DFT results

ordered AlP₀.₅Sb₀.₅ (P4̄m2), -1% biaxial strain in the (110) plane by MACE-MPA-0 (machine-learned potential) → energy difference ΔE with respect to the unstrained lattice 1.588 meV per atom, ⟨σ_∥⟩ (tension positive) -1.036 GPa